Calculated properties

At the DFT (r2SCAN) level, orthorhombic tritantalum pentanitride (+6.75% shear strain between [001] and [010]) shows a calculated energy band gap of 1.56 eV.

At the hybrid DFT (HSE06) level, NiPt₇ (Fm-3m, No. 225) shows a calculated energy band gap of 0.00 eV.

According to r2SCAN+rVV10, Ti3Mo2 (R-3m) has a calculated energy band gap of 0.00 eV.

According to SCAN+rVV10, TlGeSbBr₆ (P312, No. 149) has a calculated energy band gap of 2.08 eV.

At the DFT (r2SCAN) level, ZnCuIrMn (F-43m, No. 216) (remark: not the ground state) shows a calculated energy band gap of 0.00 eV.

At the hybrid DFT (HSE06) level, MoCu3RuNi3 (Pmm2) shows a calculated energy band gap of 0.00 eV.

According to PBEsol+DMFT, Ga₂Fe₃Re₃ (Pmmm, No. 47) has a calculated energy band gap of 0.00 eV.

According to hybrid DFT (HSE06), RuCo₂Si₂ (R3m, No. 160) (on the lattice of Co2NiSi2) has a calculated energy band gap of 0.00 eV.

According to vdW-DF2, TaSr₂NO₃ (Immm, No. 71) has a calculated energy band gap of 0.75 eV.

At the DFT (r2SCAN) level, Ti₂YLiO₆ (R3, No. 146) shows a calculated energy band gap of 3.57 eV.

According to DFT (r2SCAN), Pb₂CGe (R3m, No. 160) (-1.5% uniaxial strain along [0001]) has a calculated energy band gap of 0.00 eV.

At the hybrid DFT (HSE06) level, Pt₂ZrS₄Te₂ (C2/m, No. 12) shows a calculated energy band gap of 0.57 eV.